Computed values

Calculations on an O atom (in C10H14IrO4; bonded to C and Ir; O-C 1.28 Å, O-Ir 1.99 Å; one of 2 alike) of the adsorbed product of the step O-H* + Ir(acac)3 → O-Ir(acac)2* + Hacac on hydroxylated (0001) surface of α-Al2O3 with a bridging OH density of 15.3 nm⁻² (θ = 0.73 nm⁻²) with r2SCAN on r2SCAN+rVV10 geometries (remark: the product may have lower forms) yield a difference between the highest and lowest initial-state O 1s shifts of like atoms of 0.17 eV.
With LAK on r2SCAN geometries, we obtain for an In atom (bonded to 6 O; 2.59 Å from the defect) at interstitial H (charge +1; as a hydroxyl; nearest metals In at 2.5 Å, In at 2.6 Å, In at 2.7 Å, In at 2.8 Å and Zn at 2.9 Å) in amorphous indium-zinc oxide (5:1 In:Zn) (remark: such values missed their lab check, which had only other elements; a learned potential made the glass) a ¹¹⁵In quadrupole coupling C_Q (eQV_zz/h) of 100 MHz.
Calculations on a Zn atom (bonded to 4 O; 2.96 Å from the defect) at an O vacancy (charge 0; the missing O was bonded to 1 In and 3 Zn; nearest metals Zn at 1.7 Å, In at 2.4 Å, Zn at 2.4 Å, Zn at 2.7 Å and Zn at 3.0 Å) in amorphous indium-zinc oxide (1:2 In:Zn) with LAK on r2SCAN geometries (remark: such values missed their lab check; a learned potential made the glass) yield a zinc-67 quadrupolar coupling C_Q of 23.0 MHz.
Calculations on a pair made of a P atom occupying a Si lattice site and a vanadium atom occupying a Si lattice site in 4H-CSi (4H polytype, charge 0, spin 1, on the quasi-cubic site of Si and the quasi-cubic site of Si, about C1 symmetry, nucleus: Si with 4 C at 1.85 to 1.90 Å, 3.04 Å from the atom with the most spin) with r2SCAN on HSE06 geometries yield an atomic spin population (Voronoi partitioning) of 0.009 electrons.
With RPBE on r2SCAN geometries, we obtain for a Re interstitial defect in B2Zr (P6/mmm, hexagonal) (remark: not checked against measurements; may not be converged with the cell's size; it pushes an atom of B off its site) a heat of solution of Re from bulk rhenium of 10.56 eV.
Calculations on (CH3)3CNH2 on Cl/Mo(110) at an Cl precoverage of 8.0 atoms/nm² (slab area 1.12 × 10⁻¹⁴ cm² per cell) with r2SCAN+rVV10//rev-vdW-DF2 (remark: the same calculation in rev-vdW-DF2 missed its lab check on clean surfaces; the layer rearranges into a higher form than its reference, and a lower one may exist) yield an Ead (negative = bound) of -0.38 eV and a shift in adsorption energy vs. the clean surface (positive if weaker) of 1.11 eV.
With r2SCAN, we obtain for an O atom (bonded to 2 In and 2 Zn; 3.15 Å from the defect) at an O vacancy holding one H (charge -1; as H on metal; the missing O was bonded to 3 In and 1 Zn; nearest metals In at 2.0 Å, In at 2.0 Å, Zn at 2.3 Å, In at 2.7 Å and Zn at 3.2 Å) in amorphous oxide with a metal composition of In:Ga:Zn = 4:2:3 (remark: such values missed their lab check; a learned potential made the glass; it may ionize in a larger cell; metals trap two of the electrons, and in HSE06 such forms are almost never as stable as charge +1) a ¹⁷O quadrupolar coupling constant C_Q of 2.24 MHz and an asymmetry ηQ of the quadrupole coupling tensor of 0.54.
With transition-state theory on HSE06-D3(BJ)//r2SCAN+rVV10 with a CCSD(T) cluster correction, we obtain for the reaction O-BMe2* + NH3 → O-BMe(NH2)* + CH4 (co-reactant's ligand exchange; following O-H* + BMe3 → O-BMe2* + CH4; the grafted B is bonded to one O of the surface) on hydroxylated α-cristobalite SiO2(101) (single silanols, 4.9 OH/nm²) (simulation box cross-sectional area: 1.63 nm2) (remark: r2SCAN+rVV10 missed its lab check on barriers) a log10 of the reaction rate per free site (s⁻¹) from the gas phase at 1 Torr and 100 °C of -12.4, a log10 of the reaction rate per free site (s⁻¹) from the gas phase at 1 Torr and 200 °C of -9.9, a log10 of the reaction rate per free site (s⁻¹) from the gas phase at 1 Torr and 300 °C of -8.3, a log10 of the reaction rate per free site (s⁻¹) from the gas phase at 1 Torr and 400 °C of -7.2, a log10(kf/s⁻¹) at 100 °C starting from the adsorbed pre-reaction complex of -12.1 and a log10(kf/s⁻¹) at 200 °C starting from the adsorbed pre-reaction complex of -7.1.
Calculations on Bi diffusion by exchange with a vacancy in AlIr (Pm-3m, cubic) (occupying the Ir lattice site, associated with a missing Ir atom) with RPBE on r2SCAN geometries (remark: not checked against measurements; may not be converged with the cell's size) yield a binding energy of the solute–vacancy pair (positive values mean binding) of 0.32 eV.
With HSE06 ΔSCF on r2SCAN+rVV10 geometries, we obtain for a C atom (bonded to 3 H and Pt; C-Pt 2.12 Å; one of 2 alike) of intact adsorbed Pt(MeCp)Me3 on pristine p(2×2)-reconstructed Si(100) with buckled dimers (θ = 0.85 nm⁻²) (remark: not checked against measurements; partly dissociated, with a bond stretched by over 18%; at best metastable, as a reacted form is lower) a core-level C 1s binding-energy shift (relative to C bonded to 3 H and Pt in gaseous Pt(MeCp)Me3) of -1.23 eV.
Calculations on a pair made of a Ti atom occupying a Mg lattice site and the O vacancy in MgO (charge 0, spin 1, about C4v symmetry, nucleus: O with 5 Mg at 2.08 to 2.12 Å and 1 Ti at 2.14 Å, 2.14 Å from the atom with the most spin, mean of 4 alike) with DD-PBE0 on HSE06 geometries yield a ¹⁷O isotropic hyperfine coupling constant of -0.61 MHz, a uniaxial hyperfine constant b of the oxygen-17 nucleus (A∥ = a + 2b) of -2.45 MHz, an electric quadrupole interaction constant eQV_zz/h of O-17 of 0.69 MHz and an atomic spin population (Voronoi partitioning) of 0.038 electrons.
Calculations on Ag impurity at the Sigma 3 (112) symmetric tilt boundary about [1-10] in bcc W (solute coverage of one atom per 0.74 nm²) with r2SCAN (remark: only its sign was checked against measurements) yield a ΔW_sep per solute atom (Rice-Wang), solute at the most stable site of either fracture surface, negative for embrittlement of -2.36 eV and a solute-induced change in work of separation, with the solute at its most stable site on either fracture surface of -0.51 J m⁻².
With r2SCAN, we obtain for P on Ta's site in amorphous Ta4N (mean over sites) (remark: not checked against measurements; a learned potential made the glass; some hops differ from the host atom's; some hops don't start from their lowest state; sites were chosen for an easy hop of the host's atom) a solute–vacancy binding energy for an adjacent Ta vacancy (positive = attraction) of -0.51 eV.
With HSE06, we obtain for a pair made of a Ti atom occupying a Hf lattice site and a Li interstitial defect in monoclinic HfO2 (P21/c, monoclinic) (charge -1, spin 1, about C1 symmetry, nucleus: O with 1 Li at 2.14 Å, 3 Hf at 2.16 to 2.22 Å and 1 Ti at 2.29 Å, 2.29 Å from the atom with the most spin) a ¹⁷O isotropic hyperfine coupling constant of 1.07 MHz, a uniaxial hyperfine constant b of the oxygen-17 nucleus (A∥ = a + 2b) of -0.79 MHz, an electric quadrupole interaction constant eQV_zz/h of O-17 of 0.79 MHz, an asymmetry of the EFG tensor of 0.33, an atomic spin population (Voronoi partitioning) of 0.027 electrons and a p-orbital spin population in the atom's PAW sphere of 0.002 electrons.
Calculations on a B-on-N antisite in h-BN (P63/mmc, hexagonal) (at the measured lattice, charge -1, spin 1/2, about C3v symmetry, nucleus: N with 3 B at 1.42 to 1.46 Å, 2.61 Å from the atom with the most spin, mean of 6 alike) with HSE06 yield a ¹⁴N principal hyperfine coupling constant (smallest in magnitude) of 0.56 MHz, a ¹⁴N HFC principal value Aii (second largest in magnitude) of -0.75 MHz, a largest-magnitude principal component of the nitrogen-14 hyperfine interaction of -1.22 MHz and a core contribution to A_iso(¹⁴N) of -0.46 MHz.
Calculations on SiH3Cl* → SiH2Cl* + H* on Cl-precovered Co/Si-terminated CoSi(100) (8.5 Cl/nm²) (slab area 1.17 × 10⁻¹⁴ cm² per cell) with rev-vdW-DF2 (remark: the surface itself rearranges) yield a dTS(Si-H), breaking bond of 1.98 angstrom, a ν_imag of the transition state (magnitude, slab frozen) of 386 1/cm, a transition-state net Bader charge of the adsorbate of 0.01 e and a ΔZPE‡ (forward) of -0.04 eV.
With PBEsol, we obtain for the band of the Ga-O stretch of O bonded to Ga and W (one mode per cell) at the reacting site after the step O-H* + WF6 → O-WF5* + HF on amorphous InGaZnO4 with 6.9 OH per nm² (1.2 nm² cell) (remark: one small patch, and a learned potential made the glass; the product may have lower forms) a mean length of the bonds involved in the stretch of 1.895 angstrom.
With RPBE on rescaled r2SCAN geometries, we obtain for the V_Si–He complex in Si2W (I4/mmm, tetragonal) (remark: not checked against measurements) a common logarithm of the vacancy content per matrix atom that puts half of the He in He–vacancy complexes at 100 °C of -49.3, a common logarithm of the vacancy content per matrix atom that puts half of the He in He–vacancy complexes at 400 °C of -27.6 and a common logarithm of the vacancy content per matrix atom that puts half of the He in He–vacancy complexes at 800 °C of -17.6.
With LAK on r2SCAN geometries, we obtain for a Zn atom (bonded to 4 O; 2.77 Å from the defect) at interstitial H (charge +1; as a hydroxyl; nearest metals Zn at 2.3 Å, Zn at 2.4 Å, Zn at 2.8 Å, Zn at 2.9 Å and In at 2.9 Å) in amorphous oxide with a metal composition of In:Ga:Zn = 1:3:6 (remark: such values missed their lab check; a learned potential made the glass) a zinc-67 quadrupolar coupling C_Q of 20.2 MHz.
Calculations on interstitial Ar in Ta2N (P-31m) (another low site, Ar next to 6 Ta and 8 N, 2.16 Å from the nearest ideal Ta site) with PBEsol on rescaled r2SCAN geometries (remark: not checked against measurements; the lowest interstitial has a host atom off its site, which may take a high barrier to reach) yield a site energy relative to the r2SCAN minimum, Ar surrounded by 6 Ta and 6 N with displaced host Ta, ZPE-uncorrected of 0.25 eV.
With rev-vdW-DF2, we obtain for an ordered monolayer of the carboxylic acid C11H5F17O2 (R-COOH → RCOO* + ½ H2, R = 1H,1H,2H,2H-perfluorodecyl) on clean aluminum (111) surface (Γ = 2.9 molecules nm⁻², 1/cell) (remark: this kind of calculation missed its lab check) a monolayer thickness (top atom of the uncoated surface to top atom of the molecules, excluding H) of 12.9 angstrom.
Calculations on inward diffusive transport of phosphorus at the stepped (211)-oriented Ir surface (1.4 P nm⁻², initial state: lowest-energy site ≤ 2.15 Å deep, final state: lowest-energy site 2.15–4.3 Å deep) with RPBE on rescaled rev-vdW-DF2 geometries (remark: not checked against measurements; a host atom moved far off its site; metastable, as a structure with a displaced host atom lies lower; the saddle leads to a state with a displaced host atom; not the effective barrier, as the route passes a lower minimum that would trap the atom) yield a transition-state energy relative to the initial state, excluding zero-point energy of 2.79 eV.
Calculations on a pair made of a P atom occupying a Si lattice site and an Y atom occupying a Hf lattice site in HfO4Si (I41/amd, tetragonal) (Q = +1, S = 1/2, point group ~Cs) with PBEsol on HSE06 geometries yield a total spin population on the Hf atoms of -0.02 electrons, a total spin population on the O atoms of 1.04 electrons, a total spin population on the P atoms of 0.00 electrons, a total spin population on the Si atoms of -0.02 electrons and a total spin population on the Y atoms of 0.00 electrons.
With r2SCAN, we obtain for the Si-F complex (substitutional Si and off-center substitutional F on two Ru sites) in Ru (P63/mmc, hexagonal) (96 atoms in the defect-free supercell) (remark: this method missed its lab check on indium's pairs in Cu and Ag; may include binding to the vacancy beside F; the interaction reaches far, so further shells and periodic images may matter) an E_bind for the most energetically favourable geometry found (positive if bound) of 0.408 eV.